Simulation summary

Within PBEsol, Bi1 Ca1 Sn2 (P4/mmm, #123) (remark: doubtful) is found to have a ⟨vF⟩ of 6.951 10⁵ m/s.

Within r²SCAN, Cu1 I5 Na1 Rb3 (Imm2, #44) is found to have an electron effective mass m* of 0.32 m_e.